First-principles data

Q: What does r²SCAN give for rhombohedral Sc8CN3 [No. 166]?
A: The modulus of elasticity in shear is 61 GPa and the modulus of elasticity is 153 GPa.

Task: estimate the r²SCAN result for TiMoN2 [P63/mmc].
Answer: modulus of elasticity in shear 139 GPa and modulus of elasticity 364 GPa

Q: What does r2SCAN+rVV10 give for PdAs2 [Pa-3]?
A: The modulus of elasticity in shear is 66 GPa and the modulus of elasticity is 168 GPa.

Task: estimate the r²SCAN result for monoclinic lanthanum gold oxide (LaAuO3) [No. 12].
Answer: modulus of elasticity in shear 47 GPa and modulus of elasticity 125 GPa

Q: What does r²SCAN give for rhombohedral Y-Zn-In compound Y4Zn3In [No. 166]?
A: The modulus of elasticity in shear is 37 GPa and the modulus of elasticity is 92 GPa.

Task: estimate the r²SCAN result for NbNi12Ga3 [P4/mmm].
Answer: modulus of elasticity in shear 97 GPa and modulus of elasticity 252 GPa

Task: estimate the r2SCAN+rVV10 result for cubic gold antimonide (AuSb2) [No. 205].
Answer: modulus of elasticity in shear 31 GPa and modulus of elasticity 83 GPa

Task: estimate the r2SCAN+rVV10 result for cubic lanthanum tin oxide (La3SnO) [No. 221].
Answer: modulus of elasticity in shear 39 GPa and modulus of elasticity 100 GPa